First-principles data

compound, case, method, remark, molecular desorption activation energy from the local Arrhenius slope at 250 °C [eV], log10(ν_des / s⁻¹) for desorption of the intact molecule at 250 °C, log10 of the rate constant for non-dissociative desorption in s⁻¹ at 150 °C, log10 of the rate constant for non-dissociative desorption in s⁻¹ at 250 °C, log10 of the rate constant for non-dissociative desorption in s⁻¹ at 350 °C, log10 of the rate constant for non-dissociative desorption in s⁻¹ at 450 °C
"CoSi2(111) terminating in a Si-Co-Si sandwich layer, without adsorbates", "tetrakis(dimethylamido)hafnium adsorbed, 1.10 nm² surface unit cell", transition-state theory on r2SCAN+rVV10, not checked against measurements, 3.69, 24.9, -19.0, -10.6, -4.9, -0.9